First-principles data

r2SCAN meta-GGA run on Sc3Ga (space group Pm-3m) finished: volume per atom = 21.0 Å³ per atom